Relaxed structures from a DFT study of these cases:
- an O vacancy with Mg in place of Hf beside it near the interface of amorphous HfO2 on amorphous SiO2
- an O vacancy near the interface of amorphous HfO2 on amorphous SiO2

They can include metastable forms and reference structures, such as a clean host or a free molecule. Learned potentials proposed many of the starting structures, and made any amorphous part.

A periodic cell (Hf39MgO149Si35, charge +3, net moment 1 μB), relaxed in r2SCAN:
224
Lattice="11 0 0 0 11 0 0 0 24.3671" pbc="T T T"
O 6.957 3.616 0.145
Hf 7.992 7.341 0.095
Si 7.94 2.303 0.17
Hf 3.231 10.694 0.21
O 0.691 8.608 0.496
O 1.125 3.254 0.591
O 7.008 1.171 0.947
Hf 4.295 7.557 0.869
O 9.262 2.755 1.052
Hf 10.537 4.613 1.081
O 1.537 0.187 1.296
O 8.685 5.709 1.297
O 6.201 8.026 1.27
Hf 10.751 10.229 1.293
O 8.975 8.609 1.482
Hf 7.245 10.015 1.529
O 3.949 0.814 1.839
O 3.376 9.217 1.894
O 9.032 0.08 2.038
Hf 2.204 2.049 2.012
O 0.532 5.89 2.34
O 4.106 3.291 2.458
O 3.378 6.651 2.457
Hf 5.614 1.891 2.631
O 0.176 1.572 2.934
Hf 7.797 4.891 2.937
O 7.34 2.911 2.958
O 0.191 9.04 3.008
O 5.814 10.754 2.954
Hf 9.214 1.853 3.082
O 9.736 4.113 3.194
Hf 1.633 7.585 3.247
O 7.574 9.186 3.426
O 1.617 3.536 3.502
O 5.88 5.42 3.464
Hf 3.734 10.417 3.482
Hf 3.905 4.987 3.592
Hf 9.334 8.261 3.555
O 2.512 0.949 3.834
O 8.216 6.574 4.054
Hf 0.27 5.006 4.301
O 8.227 0.592 4.462
O 2.821 8.688 4.496
O 5.321 1.635 4.606
O 2.159 5.944 4.615
O 10.91 7.09 4.586
Hf 1.048 1.905 4.872
Hf 6.681 10.169 4.914
O 9.968 2.361 5.229
O 3.812 3.846 5.311
O 7.463 4.357 5.327
O 4.661 10.186 5.284
Hf 6.621 6.24 5.436
O 0.251 0.093 5.473
O 4.506 6.268 5.531
O 6.167 8.22 5.499
O 9.253 8.946 5.524
O 1.269 3.829 5.787
O 10.104 5.189 6
Hf 4.179 8.306 6.058
Hf 9.271 0.328 6.156
Hf 4.356 2.131 6.267
O 2.368 1.365 6.427
Hf 8.868 3.653 6.46
Hf 10.025 7.289 6.487
Hf 2.831 5.204 6.584
O 7.414 10.585 6.792
O 8.032 6.626 6.944
O 0.468 8.586 7.12
Hf 1.334 10.649 7.108
O 8.397 1.841 7.213
O 2.869 9.392 7.364
O 5.868 2.88 7.454
O 1.077 5.948 7.577
O 4.795 0.641 7.711
O 3.414 6.894 7.683
O 10.49 0.039 7.92
O 3.349 3.697 7.909
O 5.066 8.749 8.024
O 0.557 3.217 8.166
Hf 6.79 1.004 8.258
O 5.767 5.715 8.258
O 8.957 4.271 8.463
Hf 1.693 7.766 8.512
O 2.249 0.418 8.877
Hf 7.75 6.057 8.92
O 9.806 6.783 8.93
Hf 10.969 4.821 9.105
Hf 4.042 10.324 9.081
Hf 2.109 2.434 9.19
Hf 5.22 3.821 9.183
Hf 4.806 7.165 9.519
O 6.18 10.449 9.53
O 8.656 1.085 9.695
O 6.887 7.635 9.725
O 3.199 8.476 9.726
O 6.386 2.249 9.845
O 0.508 9.138 9.767
Hf 10.314 10.939 9.86
O 3.867 2.632 10.15
O 1.061 6.482 10.094
O 6.971 4.618 10.19
Hf 8.225 3.004 10.399
O 0.428 1.443 10.537
O 3.862 5.653 10.454
O 1.517 4.003 10.558
Hf 10.421 7.698 10.722
O 9.151 9.359 10.659
O 9.998 3.965 10.825
Hf 7.125 9.361 10.917
O 5.149 8.461 11.243
O 3.974 10.774 11.208
O 8.822 6.649 11.498
Hf 2.192 5.676 11.733
Mg 4.117 1.666 11.799
Hf 0.339 2.884 11.984
Si 4.226 9.461 12.139
O 7.36 10.905 12.128
O 8.176 2.423 12.313
O 2.345 2.168 12.436
O 0.628 7.11 12.398
O 7.208 8.183 12.837
O 2.908 8.817 12.807
O 5.76 1.908 12.927
Si 7.292 1.245 12.99
Si 8.328 6.975 12.996
O 0.957 4.479 13.213
O 3.33 6.123 13.267
O 5.217 9.818 13.411
O 0.217 1.859 13.691
Si 1.797 1.53 13.844
O 9.539 7.732 13.762
O 2.088 10.97 13.845
O 7.721 5.792 13.89
Si 0.117 7.445 13.938
Si 6.214 8.716 14.087
Si 2.254 9.43 14.179
O 0.81 8.789 14.435
O 7.635 0.964 14.53
O 9.652 4.236 14.529
Si 4.311 6.169 14.543
O 5.405 7.393 14.475
Si 0.223 4.651 14.716
O 5.01 4.705 14.652
O 2.661 2.208 15
O 0.391 6.245 14.956
Si 8.297 4.907 15.146
O 7.223 9.413 15.133
O 3.183 9.219 15.459
O 7.18 3.869 15.697
Si 7.831 10.843 15.685
O 0.73 3.913 16.04
Si 5.568 3.902 15.961
O 3.564 6.4 15.966
O 4.96 2.405 16.14
O 9.376 10.869 16.17
Si 3.425 1.954 16.407
O 8.725 5.892 16.357
O 3.225 0.434 16.863
O 0.42 1.387 16.885
Si 3.445 9.849 16.927
O 6.998 0.223 17.001
Si 0.993 2.88 17.274
O 5.029 4.68 17.29
O 4.982 9.655 17.285
Si 10.107 0.595 17.442
Si 4.315 6.143 17.388
O 2.599 2.841 17.482
O 5.572 7.13 17.602
Si 8.955 5.779 17.96
O 2.564 9.063 18.016
Si 6.242 10.263 18.047
O 9.21 1.716 18.213
O 8.857 4.24 18.397
O 10.331 6.501 18.394
O 7.111 8.983 18.53
O 3.253 6.488 18.555
O 10.419 10.486 18.578
O 0.268 3.306 18.656
O 7.819 6.497 18.802
Si 6.581 7.477 18.808
Si 9.703 3.037 19.024
Si 2.667 7.9 19.145
O 5.901 0.139 19.351
O 1.218 7.653 19.73
Si 10.692 7.199 19.811
Si 9.845 10.137 20.062
O 9.825 8.527 20.179
O 5.913 7.24 20.256
O 8.368 10.732 20.333
O 3.615 8.425 20.37
Si 6.918 0.398 20.577
O 9.482 2.898 20.631
O 7.047 1.988 20.782
O 10.466 6.117 21.013
Si 4.67 7.54 21.23
O 10.818 10.838 21.165
Si 8.183 2.794 21.594
O 3.883 6.214 21.724
O 6.24 10.77 21.899
O 7.638 4.253 22.027
O 0.977 7.476 22.544
O 5.322 8.354 22.5
Si 0.329 0.283 22.616
O 0.88 1.827 22.618
Si 10.621 6.527 22.573
O 2.485 4.069 22.777
O 5.084 4.143 22.772
Si 3.772 5.088 22.895
O 8.425 1.992 23.014
Si 6.077 9.686 23.045
O 1.646 10.248 22.955
O 9.354 7.366 23.087
Si 6.574 4.563 23.216
Si 1.859 2.772 23.513
Si 1.518 8.627 23.496
O 10.776 5.301 23.641
O 6.668 6.091 23.668
O 7.469 9.345 23.828
O 10.345 10.96 23.835
O 3.1 8.589 23.869
O 2.968 1.769 24.169
O 3.802 5.882 24.301
O 5.196 10.287 24.284

A periodic cell (Hf39MgO149Si35, charge +3, net moment 1 μB), relaxed in r2SCAN:
224
Lattice="11 0 0 0 11 0 0 0 24.3671" pbc="T T T"
O 6.993 3.665 0.084
Hf 8.005 7.361 0.101
Si 7.974 2.364 0.166
Hf 3.243 10.735 0.255
O 0.746 8.668 0.514
O 1.162 3.282 0.627
O 7.017 1.241 0.945
Hf 4.308 7.59 0.906
O 9.279 2.801 1.084
Hf 10.552 4.644 1.114
O 6.216 8.022 1.247
O 1.544 0.255 1.312
Hf 10.756 10.29 1.268
O 9.017 8.704 1.405
O 8.691 5.818 1.458
Hf 7.232 10.059 1.485
O 3.93 0.854 1.907
O 9.03 0.126 2.011
O 3.329 9.241 1.958
Hf 2.195 2.082 2.074
O 0.619 5.873 2.314
O 4.154 3.366 2.483
O 3.42 6.685 2.499
Hf 5.638 1.943 2.605
O 5.794 10.752 2.945
O 0.187 1.567 2.996
O 7.35 3.006 2.983
O 0.204 9.132 2.989
Hf 9.208 1.883 3.085
Hf 7.868 4.973 3.149
O 9.789 4.132 3.24
Hf 1.671 7.689 3.25
O 7.523 9.13 3.319
Hf 9.328 8.299 3.414
Hf 3.729 10.447 3.546
O 1.633 3.529 3.559
Hf 3.972 5.052 3.634
O 5.943 5.488 3.638
O 2.525 0.98 3.957
Hf 0.341 5.049 4.281
O 8.327 6.653 4.299
O 8.14 0.599 4.385
O 10.919 7.142 4.427
O 5.323 1.659 4.549
O 2.782 8.745 4.572
O 2.186 5.977 4.653
Hf 6.668 10.114 4.853
Hf 1.039 1.894 4.961
O 9.951 2.305 5.198
O 3.881 3.868 5.331
O 9.203 9.095 5.341
O 4.663 10.229 5.347
O 7.603 4.419 5.449
O 6.138 8.203 5.508
O 4.476 6.315 5.604
O 0.234 0.122 5.658
Hf 6.562 6.223 5.664
O 1.278 3.835 5.805
O 10.19 5.287 6.001
Hf 9.161 0.354 6.103
Hf 4.409 2.131 6.21
Hf 9.845 7.329 6.217
Hf 4.175 8.37 6.222
Hf 9.052 3.636 6.533
O 2.398 1.555 6.614
Hf 2.845 5.209 6.583
O 7.223 10.707 6.74
O 8.068 6.79 7.044
O 0.452 8.164 7.08
O 8.417 1.85 7.231
Hf 0.838 10.196 7.279
O 5.918 2.779 7.42
O 2.709 9.498 7.581
O 4.767 0.538 7.681
O 3.368 6.893 7.673
O 9.838 10.38 7.802
O 0.191 3.137 7.877
O 3.468 3.685 7.912
O 1.258 5.633 7.886
O 5.912 5.692 8.023
O 5.094 8.696 8.053
Hf 6.813 1.001 8.313
Hf 1.942 2.268 8.501
O 8.916 4.285 8.458
Hf 1.667 7.532 8.672
O 0.924 0.544 8.78
Hf 5.3 3.959 9.027
Hf 7.888 6.085 8.955
Hf 4.057 10.175 9.133
Hf 10.914 4.682 9.164
O 9.889 6.571 9.177
O 3.518 1.258 9.43
Hf 4.867 7.176 9.406
O 0.441 9.013 9.615
O 8.469 1.148 9.684
O 6.133 10.462 9.654
O 6.919 7.604 9.764
O 3.181 8.254 9.829
Hf 10.118 10.836 9.799
O 6.093 2.32 9.944
O 6.984 4.662 10.144
O 1.553 3.622 10.248
O 4.045 5.299 10.198
O 1.126 6.314 10.381
Hf 8.088 2.977 10.584
O 9.07 9.3 10.718
O 9.981 3.736 10.824
Hf 10.431 7.699 10.876
Hf 7.048 9.285 11.008
O 10.813 0.949 11.212
O 3.835 10.465 11.221
O 5.139 8.248 11.281
Mg 4.149 1.39 11.381
Hf 2.411 5.26 11.555
O 8.912 6.66 11.745
Hf 0.426 2.643 11.89
O 7.314 10.948 12.15
Si 4.167 9.219 12.194
O 2.508 2.088 12.253
O 7.886 2.522 12.459
O 0.469 7.603 12.52
O 5.497 1.442 12.822
O 1.016 4.479 12.972
O 3.496 5.918 13.041
O 7.272 8.215 12.951
O 2.922 8.622 13.01
Si 7.11 1.248 13.077
Si 8.391 7.021 13.222
O 5.233 9.711 13.346
O 0.503 1.971 13.75
Si 2.053 1.521 13.759
O 2.202 10.933 13.817
O 7.714 5.82 14.04
Si 0.1 7.592 14.094
Si 6.188 8.676 14.149
O 9.489 7.763 14.153
O 9.698 4.223 14.299
Si 2.313 9.416 14.311
Si 4.352 6.047 14.42
O 5.397 7.312 14.419
Si 0.279 4.629 14.501
O 7.506 0.96 14.594
O 5.091 4.612 14.622
O 0.502 6.203 14.789
O 0.886 8.823 14.763
O 2.966 2.225 14.856
Si 8.41 4.816 15.127
O 7.087 9.421 15.258
O 3.341 9.291 15.537
O 7.264 3.834 15.732
O 0.759 3.879 15.833
O 3.512 6.308 15.788
Si 7.724 10.865 15.766
Si 5.651 3.919 15.998
O 9.28 10.904 16.218
O 5.044 2.442 16.298
Si 3.484 2.013 16.379
O 9.049 5.632 16.358
O 0.376 1.42 16.848
O 3.143 0.521 16.853
Si 3.384 9.947 17.016
O 6.91 0.279 17.081
Si 0.963 2.93 17.135
O 5.097 4.816 17.242
Si 4.247 6.213 17.247
Si 10.069 0.645 17.444
O 2.571 2.929 17.352
O 5.398 7.324 17.477
O 4.836 9.816 17.617
Si 8.966 5.758 17.965
O 2.402 9.121 17.989
O 9.206 1.792 18.224
Si 6.196 10.368 18.194
O 3.139 6.525 18.383
O 7.682 6.557 18.406
O 0.236 3.438 18.495
O 10.267 6.558 18.469
O 7.043 9.047 18.59
O 10.392 10.547 18.593
O 8.786 4.319 18.654
Si 6.477 7.531 18.668
Si 9.737 3.095 19.041
Si 2.612 7.919 19.067
O 5.947 0.255 19.501
O 1.223 7.638 19.771
Si 10.684 7.239 19.864
O 5.886 7.15 20.131
Si 9.88 10.195 20.093
O 3.635 8.422 20.238
O 9.854 8.587 20.235
O 8.411 10.778 20.434
Si 6.996 0.509 20.685
O 9.657 2.889 20.664
O 7.178 2.097 20.808
O 10.46 6.158 21.068
Si 4.689 7.571 21.127
O 10.908 10.894 21.151
Si 8.342 2.861 21.614
O 3.893 6.295 21.734
O 7.79 4.324 22.021
O 6.31 10.968 22.044
O 5.357 8.485 22.321
Si 0.399 0.335 22.607
O 0.96 1.874 22.638
Si 10.648 6.57 22.618
O 1.026 7.488 22.585
O 5.163 4.218 22.676
O 2.558 4.118 22.829
Si 3.846 5.145 22.885
O 8.536 2.052 23.039
Si 6.084 9.743 23.03
O 1.704 10.286 22.973
Si 6.654 4.612 23.147
O 9.412 7.438 23.143
Si 1.567 8.66 23.511
Si 1.926 2.815 23.552
O 6.739 6.142 23.588
O 10.765 5.33 23.678
O 10.392 0.009 23.806
O 7.462 9.35 23.813
O 3.15 8.62 23.889
O 3.029 1.803 24.205
O 3.917 5.916 24.308
O 5.213 10.273 24.328

A periodic cell (Hf39MgO149Si35, charge +3, net moment 1 μB), relaxed in r2SCAN:
224
Lattice="11 0 0 0 11 0 0 0 24.3671" pbc="T T T"
O 7.005 3.669 0.085
Hf 8.016 7.359 0.102
Si 7.984 2.366 0.165
Hf 3.256 10.733 0.247
O 0.762 8.672 0.511
O 1.179 3.283 0.623
O 7.024 1.24 0.939
Hf 4.319 7.588 0.903
O 9.289 2.8 1.085
Hf 10.563 4.638 1.109
O 6.226 8.018 1.246
O 1.559 0.255 1.3
Hf 10.768 10.296 1.267
O 9.027 8.706 1.396
O 8.703 5.818 1.461
Hf 7.237 10.055 1.476
O 3.943 0.85 1.901
O 3.336 9.236 1.95
O 9.034 0.122 2.003
Hf 2.208 2.078 2.068
O 0.633 5.863 2.307
O 4.162 3.362 2.483
O 3.43 6.68 2.494
Hf 5.646 1.939 2.605
O 5.803 10.748 2.939
O 0.191 1.549 2.986
O 7.357 3.002 2.982
O 0.212 9.13 2.983
Hf 9.213 1.876 3.081
O 9.798 4.125 3.237
Hf 7.88 4.969 3.152
Hf 1.677 7.683 3.241
O 7.528 9.12 3.308
Hf 9.335 8.295 3.401
Hf 3.736 10.439 3.539
O 1.636 3.515 3.556
Hf 3.982 5.051 3.632
O 5.954 5.483 3.64
O 2.527 0.967 3.944
Hf 0.35 5.04 4.275
O 8.339 6.65 4.301
O 8.141 0.59 4.377
O 10.925 7.134 4.411
O 5.324 1.655 4.547
O 2.192 5.969 4.648
O 2.788 8.736 4.564
Hf 6.674 10.101 4.843
Hf 1.043 1.879 4.952
O 9.957 2.289 5.187
O 3.89 3.867 5.33
O 9.21 9.095 5.327
O 4.671 10.217 5.337
O 7.618 4.415 5.451
O 6.144 8.192 5.504
O 4.478 6.311 5.598
O 0.245 0.109 5.671
Hf 6.564 6.213 5.666
O 1.281 3.825 5.801
O 10.201 5.281 5.998
Hf 9.169 0.341 6.091
Hf 4.415 2.129 6.21
Hf 9.846 7.319 6.198
Hf 4.178 8.364 6.218
Hf 9.067 3.62 6.533
O 2.408 1.557 6.594
Hf 2.845 5.205 6.578
O 7.22 10.698 6.734
O 8.075 6.794 7.037
O 0.459 8.127 7.073
O 8.419 1.835 7.216
Hf 0.826 10.161 7.292
O 5.93 2.769 7.428
O 2.711 9.495 7.576
O 4.766 0.529 7.67
O 3.366 6.891 7.662
O 9.818 10.357 7.792
O 0.168 3.133 7.852
O 3.471 3.674 7.903
O 1.269 5.608 7.912
O 5.915 5.691 8.006
O 5.103 8.684 8.049
Hf 6.806 0.982 8.295
Hf 1.925 2.26 8.468
O 8.909 4.268 8.457
Hf 1.676 7.516 8.681
O 0.893 0.551 8.761
Hf 7.886 6.081 8.935
Hf 5.291 3.957 9.017
Hf 4.065 10.165 9.127
Hf 10.902 4.666 9.165
O 9.884 6.541 9.194
O 3.488 1.231 9.393
Hf 4.884 7.179 9.412
O 0.453 9.012 9.58
O 8.446 1.165 9.672
O 6.139 10.466 9.652
O 6.925 7.572 9.788
O 3.192 8.252 9.829
Hf 10.095 10.833 9.783
O 6.014 2.31 9.983
O 6.981 4.644 10.124
O 1.542 3.603 10.218
O 4.051 5.294 10.18
O 1.133 6.314 10.411
Hf 8.068 2.975 10.579
O 9.072 9.263 10.64
O 9.962 3.698 10.83
Hf 10.435 7.705 10.873
Hf 7.07 9.307 11.028
O 10.793 0.924 11.21
O 3.853 10.497 11.219
Mg 4.223 1.43 11.308
O 5.151 8.275 11.283
Hf 2.422 5.226 11.534
O 8.963 6.668 11.816
Hf 0.445 2.613 11.863
O 2.546 2.093 12.218
Si 4.187 9.253 12.191
O 7.473 10.891 12.152
O 7.767 2.51 12.457
O 0.454 7.761 12.52
O 5.516 1.591 12.849
O 1.006 4.467 12.93
O 3.484 5.917 13.014
O 7.28 8.221 12.969
O 2.969 8.634 13.028
Si 7.116 1.151 13.055
Si 8.421 7.059 13.276
O 5.273 9.773 13.33
Si 2.094 1.53 13.73
O 0.537 1.953 13.719
O 2.256 10.943 13.809
O 7.733 5.876 14.115
Si 0.113 7.654 14.095
Si 6.186 8.693 14.148
O 9.684 4.219 14.245
O 9.503 7.826 14.206
Si 2.358 9.432 14.326
Si 0.263 4.644 14.449
Si 4.336 6.064 14.395
O 5.358 7.347 14.384
O 7.445 0.918 14.597
O 5.094 4.642 14.606
O 0.498 6.221 14.707
O 2.98 2.252 14.837
O 0.942 8.835 14.806
Si 8.428 4.804 15.133
O 7.066 9.405 15.294
O 3.398 9.326 15.546
O 7.257 3.848 15.735
O 3.476 6.322 15.75
O 0.75 3.9 15.782
Si 7.704 10.854 15.786
Si 5.641 3.947 15.986
O 9.261 10.929 16.223
O 5.026 2.479 16.313
Si 3.466 2.044 16.372
O 9.153 5.525 16.374
O 3.106 0.551 16.838
O 0.345 1.46 16.838
Si 3.374 9.983 17.029
O 6.9 0.286 17.101
Si 0.934 2.973 17.102
O 5.085 4.866 17.217
Si 4.197 6.236 17.216
O 2.54 2.965 17.329
Si 10.045 0.685 17.446
O 5.298 7.395 17.467
O 4.797 9.891 17.693
Si 8.943 5.767 17.956
O 2.381 9.129 17.968
O 9.183 1.84 18.219
O 7.603 6.566 18.192
Si 6.187 10.395 18.228
O 3.072 6.514 18.345
O 0.195 3.506 18.449
O 10.197 6.618 18.485
Si 6.437 7.539 18.611
O 7.016 9.053 18.595
O 10.375 10.591 18.596
O 8.746 4.374 18.738
Si 9.719 3.138 19.043
Si 2.591 7.92 19.041
O 5.961 0.285 19.534
O 1.203 7.664 19.76
Si 10.664 7.272 19.874
O 5.9 7.116 20.087
Si 9.884 10.229 20.101
O 3.644 8.396 20.196
O 9.848 8.623 20.256
O 8.42 10.812 20.454
Si 7.009 0.543 20.713
O 9.679 2.9 20.665
O 7.19 2.132 20.825
O 10.457 6.177 21.066
Si 4.709 7.561 21.089
O 10.927 10.918 21.147
Si 8.369 2.882 21.622
O 3.917 6.295 21.722
O 7.824 4.346 22.037
O 6.327 0 22.074
O 5.379 8.503 22.262
Si 0.416 0.342 22.608
O 0.978 1.879 22.638
Si 10.66 6.57 22.619
O 1.041 7.485 22.584
O 5.184 4.219 22.668
O 2.578 4.119 22.823
Si 3.867 5.147 22.875
O 8.559 2.062 23.041
Si 6.096 9.742 23.017
O 1.719 10.286 22.967
Si 6.67 4.618 23.148
O 9.428 7.438 23.151
Si 1.947 2.818 23.549
Si 1.582 8.659 23.507
O 6.741 6.149 23.589
O 10.777 5.324 23.672
O 10.407 0.012 23.803
O 7.47 9.339 23.802
O 3.166 8.617 23.878
O 3.048 1.805 24.201
O 3.931 5.917 24.299
O 5.223 10.252 24.323

A periodic cell (Hf39MgO149Si35, charge +3, net moment 1 μB), relaxed in r2SCAN:
224
Lattice="11 0 0 0 11 0 0 0 24.3671" pbc="T T T"
Si 7.924 2.364 0.144
O 6.943 3.669 0.092
Hf 7.973 7.366 0.08
Hf 3.197 10.783 0.209
O 0.623 8.693 0.444
O 1.115 3.28 0.602
O 6.977 1.24 0.932
Hf 4.271 7.642 0.87
O 9.252 2.803 1.023
Hf 10.537 4.671 1.09
O 6.188 8.046 1.24
O 1.518 0.265 1.268
Hf 10.724 10.319 1.25
O 8.676 5.814 1.395
O 8.971 8.701 1.4
Hf 7.213 10.067 1.487
O 3.907 0.871 1.862
O 9.003 0.143 1.995
O 3.261 9.236 1.966
Hf 2.164 2.103 2.052
O 0.605 5.91 2.291
O 4.153 3.373 2.44
O 3.427 6.72 2.48
Hf 5.631 1.948 2.587
O 7.344 3.01 2.944
O 5.775 10.78 2.922
O 0.193 1.579 2.961
O 0.201 9.144 2.952
Hf 9.225 1.911 3.055
Hf 7.855 4.972 3.092
O 9.789 4.157 3.184
Hf 1.686 7.72 3.244
O 7.531 9.188 3.345
Hf 9.33 8.322 3.414
O 1.635 3.548 3.497
Hf 3.71 10.466 3.513
Hf 3.97 5.055 3.575
O 5.936 5.509 3.581
O 2.528 1.009 3.918
Hf 0.362 5.061 4.249
O 8.297 6.681 4.22
O 8.175 0.64 4.374
O 10.935 7.168 4.431
O 5.372 1.673 4.558
O 2.205 5.991 4.61
O 2.759 8.767 4.608
Hf 6.669 10.194 4.854
Hf 1.089 1.966 4.953
O 9.988 2.363 5.14
O 3.908 3.915 5.289
O 9.261 9.099 5.347
O 4.659 10.228 5.289
O 7.613 4.447 5.372
O 6.175 8.262 5.533
O 0.282 0.177 5.617
Hf 6.612 6.273 5.582
O 4.514 6.373 5.592
O 1.32 3.865 5.835
O 10.184 5.324 5.934
Hf 9.22 0.366 6.073
Hf 4.487 2.2 6.226
Hf 9.907 7.366 6.242
Hf 4.217 8.408 6.188
Hf 9.075 3.683 6.467
Hf 2.878 5.258 6.535
O 2.468 1.532 6.596
O 7.344 10.712 6.716
O 8.096 6.772 7.005
O 0.496 8.312 7.06
O 8.491 1.888 7.187
Hf 0.92 10.331 7.261
O 5.99 2.936 7.421
O 4.964 0.633 7.551
O 0.228 3.203 7.665
O 1.221 5.75 7.725
O 3.401 6.961 7.671
O 2.726 9.559 7.781
O 9.946 10.453 7.823
O 3.502 3.79 7.894
O 5.925 5.759 8.079
O 5.056 8.815 8.058
Hf 6.896 1.097 8.233
O 8.975 4.329 8.414
Hf 2.032 2.308 8.508
Hf 1.664 7.576 8.592
O 0.962 0.611 8.83
Hf 7.929 6.098 8.952
Hf 4.216 10.519 8.983
Hf 5.307 4.007 9.073
Hf 10.975 4.702 9.053
O 9.926 6.689 9.06
Hf 4.955 7.246 9.301
O 3.532 1.494 9.521
O 6.255 10.548 9.573
O 8.557 1.18 9.67
O 6.981 7.688 9.666
O 0.496 8.993 9.739
Hf 10.209 10.889 9.837
O 6.176 2.356 9.915
O 1.405 3.503 10.051
O 7.031 4.681 10.136
O 3.093 7.936 10.1
O 1.091 6.258 10.2
O 4.138 5.507 10.277
Hf 8.134 2.99 10.583
O 9.156 9.298 10.739
O 9.991 3.858 10.812
Hf 10.456 7.615 10.815
Hf 7.143 9.346 10.9
O 5.218 8.343 11.211
O 3.967 10.579 11.152
O 10.777 1.062 11.286
Mg 4.108 1.525 11.404
Hf 2.717 6.539 11.504
O 8.82 6.544 11.498
Hf 0.486 2.792 11.778
Si 4.295 9.346 12.11
O 7.291 10.923 12.174
O 2.471 2.077 12.307
O 0.765 7.087 12.422
O 7.901 2.513 12.455
O 5.499 1.46 12.833
O 2.947 8.661 12.758
O 7.268 8.123 12.852
Si 8.368 6.896 13.005
Si 7.12 1.247 13.076
O 3.486 6.093 13.26
O 0.78 4.026 13.441
O 5.238 9.668 13.4
O 9.634 7.654 13.689
O 2.065 10.877 13.737
Si 2.022 1.483 13.757
O 0.416 1.911 13.778
O 7.801 5.724 13.938
Si 0.192 7.311 13.952
Si 6.279 8.634 14.112
Si 2.288 9.35 14.15
O 0.91 8.628 14.509
O 7.514 0.973 14.602
Si 4.382 6.109 14.599
O 5.523 7.297 14.559
O 5.011 4.62 14.746
O 2.861 2.098 14.949
O 9.559 4.07 14.857
Si 0.132 4.437 14.891
O 0.376 6.05 14.908
O 7.266 9.391 15.13
Si 8.264 4.92 15.298
O 3.289 9.198 15.375
Si 7.828 10.832 15.707
O 7.147 3.932 15.91
O 3.593 6.394 15.991
Si 5.543 3.862 16.094
O 9.393 10.902 16.12
O 5.051 2.327 16.241
O 0.758 3.835 16.225
Si 3.515 1.855 16.418
O 8.675 6.017 16.418
O 3.297 0.338 16.848
Si 3.516 9.76 16.881
O 0.481 1.274 16.951
O 7.061 0.113 17.085
O 5.042 9.537 17.262
Si 10.097 0.563 17.44
Si 1.063 2.745 17.389
O 4.897 4.603 17.387
O 2.673 2.711 17.497
Si 4.26 6.094 17.452
O 5.548 7.021 17.723
O 2.579 8.988 17.924
Si 8.989 5.826 18.003
Si 6.266 10.146 18.09
O 9.233 1.726 18.19
O 9.088 4.265 18.321
O 10.309 6.652 18.411
O 3.159 6.447 18.577
O 7.114 8.867 18.611
O 10.304 10.43 18.575
O 0.378 3.132 18.801
O 7.801 6.358 18.92
Si 6.579 7.365 18.911
Si 9.769 3.009 19.036
Si 2.65 7.902 19.129
O 5.857 0.038 19.367
O 1.206 7.768 19.758
Si 10.689 7.279 19.854
Si 9.788 10.167 20.094
O 3.655 8.444 20.297
O 9.804 8.567 20.293
O 5.916 7.169 20.365
O 8.303 10.731 20.387
Si 6.847 0.394 20.593
O 9.431 2.9 20.616
O 6.985 1.99 20.739
O 10.489 6.149 21.015
O 10.785 10.942 21.124
Si 4.634 7.563 21.247
Si 8.12 2.8 21.557
O 3.784 6.283 21.744
O 6.147 10.834 21.937
O 7.575 4.266 21.956
O 0.98 7.518 22.543
O 5.246 8.406 22.514
Si 0.308 0.366 22.579
O 0.869 1.903 22.595
Si 10.623 6.568 22.578
O 2.447 4.143 22.809
O 5.041 4.215 22.753
Si 3.732 5.155 22.915
O 1.617 10.319 22.913
O 8.373 2.018 22.984
O 9.349 7.398 23.084
Si 6.023 9.721 23.062
Si 6.548 4.605 23.166
Si 1.846 2.821 23.516
Si 1.484 8.705 23.473
O 10.76 5.34 23.643
O 6.683 6.133 23.599
O 10.319 0.057 23.795
O 7.434 9.374 23.793
O 3.056 8.685 23.891
O 2.977 1.813 24.124
O 3.801 5.959 24.316
O 5.176 10.29 24.35
